CCSD(T)//ωB97X-D3(BJ) run on gas-phase dissociative ionization e⁻ + Ti(NMe2)(OH)2 → Ti(OH)2 + NMe2⁺ + 2 e⁻ (remark: not checked against measurements; a ground state's spin is unsure; the ion is taken intact, though it has a lower isomer) finished: thermochemical threshold energy at 0 K = 12.69 eV
r2SCAN+rVV10 run on amorphous SiO2 with 4.1 Si-CH3 per nm², reaction Ru(tmm)(CO)3 → RuC7H6O3(CH3)* (in which the surface's Si-C bond parts, with what it took from the surface in brackets; Ru(tmm)(CO)3 = tricarbonyl(trimethylenemethane)ruthenium), 1.45 nm² cell (remark: this method missed its lab check on barriers; may include the release of crowding strain; one patch of a glass that a learned potential made; the saddle may be that of another motion; the slab may have a lower form) finished: activation barrier (from the adsorbed state) = 3.53 eV, transition-state energy (relative to the separated reactants) = 2.99 eV
B2GP-PLYP-D3(BJ)//ωB97X-D3(BJ) run on gaseous SnMe3(O2CH), name: (formato)trimethyltin (remark: not checked against measurements) finished: vertical ionization energy = 9.85 eV, adiabatic ionization energy = 8.56 eV, adiabatic electron affinity (the anion is rearranged) = 0.03 eV, anion vertical detachment energy (the anion is rearranged) = 1.95 eV
a mean-field microkinetic model on r2SCAN+rVV10//rev-vdW-DF2 (worse than guessing on published processes) run on RhAl-on-RhAl(110) ALD (thermal, Al/Rh-terminated starting surface, Rh(CH2CHCH2)(CO)2 → Al(N(CH3)2)3 → H2), doses: 10 Pa for 2 s then 100 Pa for 10 s then 100 Pa for 10 s, with 5 s purges (remark: this model missed its lab check; the model has no sink for the precursor's carbon, so any that stays limits growth; no growth of RhAl, with solid C favoured; that may be false, as this functional puts deposition too far uphill; not yet steady; a gap in growth may be false, as a full layer can jam in the model) finished: net Al growth per cycle (100 °C) = 0.013 atoms/nm², net Rh growth per cycle (100 °C) = 0.049 atoms/nm²
RPBE on r2SCAN geometries run on tungsten disilicide (WSi2) (No. 139), vacancy-assisted Mg migration, on Si's site, paired with a vacancy of Si (remark: not checked against measurements; may not be converged with the cell's size) finished: solute-vacancy binding energy (positive if they attract) = -0.10 eV
hybrid DFT (HSE06) run on c-silicon, Ga_Si-C_i associate, net spin 0 μB at charge +1 and 1 μB at charge 0, in a metastable form at charge 0 (remark: it has rearranged away from the named sites; one vibration describes it poorly; such values missed their lab check) finished: Huang Rhys factor (charge +1, from the geometry of charge 0) = 41, effective phonon energy (charge +1, along the +1/0 configuration coordinate) = 11 meV, effective phonon energy (charge 0, along the +1/0 configuration coordinate) = 11 meV, emission width at 0 K (hole capture at charge 0) = 0.07 eV
transition-state theory on optB88-vdW//r2SCAN+rVV10 run on clean molybdenum (110) surface, MoCl5 adsorbed on a full inhibitor layer of 2,2,6,6-tetramethyl-3,5-heptanedione (enol) (bound by Hthd → C11H19O2* + ½ H2; 1.3 per nm²), 1.54 nm² cell (remark: not checked against measurements; its electronic state is in doubt; with estimated vibrations) finished: Arrhenius activation energy of molecular desorption (400 °C) = 5.48 eV, log10 of the rate constant of molecular desorption in s⁻¹ (250 °C) = -34.8, log10 of the rate constant of molecular desorption in s⁻¹ (400 °C) = -23.0, log10 of the rate constant of molecular desorption in s⁻¹ (550 °C) = -15.5
DFT (r2SCAN) run on IGZO (InGaZnO4) (No. 10), Al_Ga-O_i associate, Ga and Zn ordered in rows, charge +2, C1 symmetry, atom: the defect's O, with 2 O and 1 In as neighbours finished: on-site force constant (stiffest axis, with all other atoms held) = 31.6 eV/Å², on-site force constant (middle axis, with all other atoms held) = 20.0 eV/Å², on-site force constant (softest axis, with all other atoms held) = 5.05 eV/Å²
HSE06 (partly with r2SCAN force constants) + T-matrix and Boltzmann transport run on 4H-silicon carbide, W_Si, 4H polytype, quasi-cubic (k) Si site, neutral, 2 unpaired electrons, 1e20 defects/cm³ (remark: the same calculation in r2SCAN missed its lab check; leaves out scattering by the defect's spin or reorientation; from a small supercell, whose images affect the defect strongly) finished: mean phonon-defect scattering rate from the mass change alone (2 THz) = 3.5 ns⁻¹, mean phonon-defect scattering rate from the mass change alone (3 THz) = 41 ns⁻¹, mean phonon-defect scattering rate from the mass change alone (4 THz) = 590 ns⁻¹, mean phonon-defect scattering rate from the mass change alone (6 THz) = 140 ns⁻¹, mean phonon-defect scattering rate from the mass change alone (8 THz) = 62 ns⁻¹, mean phonon-defect scattering rate from the mass change alone (12 THz) = 68 ns⁻¹
r2SCAN+rVV10 run on rutile TiO2 with 1 Ti replaced by Er and 1 by Ta in a supercell of 8 formula units, lowest arrangement found, stress-free, space group Cm (remark: not checked against measurements; 4f levels left out) finished: calculated band gap = 2.41 eV
DFT-PBEsol run on Co (P63/mmc), free-standing 0.79 nm thick (0001) film, 4 atomic layers (remark: a lower magnetic state may have been missed) finished: density of states at the Fermi level = 0.897 states/(eV atom)
DFT-PBEsol run on rock-salt ZnO doped with 4.17 at.% Cd (cation basis), stress-free, one quasi-random Zn46Cd2O48 cell (remark: not checked against measurements) finished: lattice constant a = 4.285 Å